Calculated properties

lithium interstitial in amorphous LaAlO3, +1 charge state, Fermi level at the middle of the gap, averaged over supercells using the most stable site in each
functional: DFT-r2SCAN
remark: not checked against measurements; a learned potential made the glass
solution energy (against bulk Li): -1.80 eV
solution energy (against a free Li atom): -3.37 eV

TiSi2 (space group Fddd), Nb on Si's site
functional: RPBE on r²SCAN geometries
remark: not checked against measurements
solution energy (against bulk Nb and bulk Si): 1.41 eV

extra Ru atom in organosilicate glass (SiCOH) with CH2 as a quarter of its bridges, defect charge 0, energetically preferred site of each cell, arithmetic mean over cells
functional: r²SCAN+rVV10 on r²SCAN geometries
remark: not checked against measurements; the glass is a bond-switching model
solution energy (against bulk Ru): 4.36 eV
solution energy (against a free Ru atom): -2.31 eV

copper interstitial in amorphous Sc2O3, +1 charge state, Fermi level at the middle of the gap, averaged over supercells using the most stable site in each
functional: PBEsol on r²SCAN geometries
remark: not checked against measurements; a learned potential made the glass
solution energy (against bulk Cu): 0.81 eV
solution energy (against a free Cu atom): -3.26 eV

an extra Cu atom in amorphous La2Si2O7, charge -1, Fermi level at mid-gap, mean over cells' lowest sites
functional: DD-PBE0 on r²SCAN geometries
remark: not checked against measurements; a learned potential made the glass
solution energy (against a free Cu atom): 0.40 eV

TiAlN2 (space group I41/amd), F bound to the Al vacancy, F next to 1 Al and 2 Ti and 4 N, one Ti atom moved from its own site to a site of Al, including the vacancy's formation, F taken from HF with release of H2, removed Al referred to the pure element
functional: DFT-r2SCAN
remark: not checked against measurements
solution energy (without zero-point energy): 4.30 eV
solution energy (with zero-point energy): 4.26 eV

copper interstitial in amorphous Si3N4, +1 charge state, Fermi level at the middle of the gap, averaged over supercells using the most stable site in each
functional: DFT-r2SCAN
remark: not checked against measurements; a learned potential made the glass; the guest binds to a flaw of the glass in some cells
solution energy (against bulk Cu): 1.17 eV
solution energy (against a free Cu atom): -2.72 eV

organosilicate glass (SiCOH) with CH3/Si = 2/3 (Si27C18O45H54 model), one CH4 molecule, most stable site in a single supercell, center 1.04 Å from the nearest unperturbed host atom, shortest guest–host distance d(H–H) = 2.46 Å
functional: r²SCAN on r²SCAN+rVV10 geometries
remark: not checked against measurements; the glass is a bond-switching model
solution energy (from the free gas, negative if bound): -0.02 eV

titanium mononitride (space group Fm-3m), titanium-site gold (Au_Ti)
functional: DFT-r2SCAN
remark: not checked against measurements
solution energy (against bulk Au and bulk Ti): 8.46 eV

WSi2 (space group I4/mmm), Sn on W's site, rich limits set by the pure elements or spontaneous vacancies, ignoring other compounds
functional: DFT-r2SCAN
remark: not checked against measurements; may not be converged with the cell's size
solution energy (W-rich, Sn from bulk Sn): 6.39 eV
solution energy (Si-rich, Sn from bulk Sn): 5.45 eV

tantalum hemicarbide (space group P-3m1), tantalum-site tungsten (W_Ta), rich limits from the elemental reference phases or the onset of spontaneous vacancy formation, neglecting secondary compound phases
functional: DFT-r2SCAN
remark: not checked against measurements
solution energy (Ta-rich, W from bulk W): 1.00 eV
solution energy (C-rich, W from bulk W): -0.10 eV

dititanium nitride (space group P42/mnm), titanium-site tin (Sn_Ti), rich limits from the elemental reference phases or the onset of spontaneous vacancy formation, neglecting secondary compound phases
functional: PBEsol on r²SCAN geometries
remark: not checked against measurements
solution energy (Ti-rich, Sn from bulk Sn): 3.92 eV
solution energy (N-rich, Sn from bulk Sn): 1.71 eV